With LDA on r2SCAN+rVV10 geometries, we obtain for a free-standing (101) film of 5 cation layers cut from tetragonal (P42/nmc) Hf0.5Zr0.5O2 (indexed on a 3.6 × 3.6 × 5.2 Å cell, Hf and Zr in alternate planes, with 2 × (O replaced by NH) on each face per 45 Å² cell) (remark: not checked against measurements; sensitive to the arrangement of H) a magnitude of the difference between its faces' vacuum levels of 0.03 eV.